DFT results

HSE06 on r2SCAN geometries predicts that an In atom (neighbours O at 2.09, 2.14, 2.20, 2.28 and 2.31 Å; H at 1.83 Å; nearest metal Zn at 3.00 Å; 1.83 Å from the defect) at an O vacancy holding one H (charge -1; as H on metal; the missing O was bonded to 3 In and 1 Zn; nearest metals Zn at 1.7 Å, In at 2.0 Å, In at 2.3 Å, In at 2.3 Å and Zn at 3.0 Å) in a-InGaZnO4 (remark: such values missed their lab check, which had only other elements; a learned potential made the glass; it may ionize in a larger cell; metals trap two of the electrons, and in HSE06 such forms are almost never as stable as charge +1) has a ¹¹⁵In NQCC (C_Q) of 295 MHz and an EFG asymmetry parameter η of 0.36.